Computed values

## melt-quenched amorphous As<sub>30</sub>Sb<sub>38</sub>Se<sub>32</sub>
r2SCAN+rVV10 results
remark: a learned potential made the glass
mass density ρ<sub>m</sub>: 5.415 g/cm^3
Young's modulus: 26.9 GPa
average CN: 2.81
bond length averaged over all bonds: 2.648 Å
energy of formation: -0.0212 eV per atom